DFT results

According to r2SCAN+rVV10, ScGe2SbTe5 (P3m1) has a lattice constant a of 4.199 Å and a lattice constant c of 17.06 Å.